Computed values

According to HSE, rhombohedral LuOH (R-3m) has an atomic volume of 12 A^3/atom. According to rev-vdW-DF2, HfAg2 (P4/nmm) (at 5 GPa) has an atomic volume of 18 A^3/atom.